crystal  case  method  DOS within ~0.2 eV of EF [states/eV per atom]
hexagonal close-packed Pd (0001) surface  film thickness 9.1 Å  DFT-PBEsol  2.244